Calculations on Ti3AlO (Cmcm) with r2SCAN yield a compression modulus of 155 GPa.

Calculations on PtCuSn2 (P-3m1) with r²SCAN+rVV10 yield a compression modulus of 116 GPa.